With PBEsol, we obtain for scandium gallium aluminum nitride (Sc₄Ga₃AlN₈) (space group Cm) a theoretical band gap of 0.7 eV.